PET-OMAD-S (machine-learned potential) predicts that Ag2Ga2MgSr [P-3m1] has a volume of 21.3 Å³ per atom.